Simulation summary

KAgInBr₆ in #149
functional: r2SCAN+rVV10
ΔEf: -0.95 eV/atom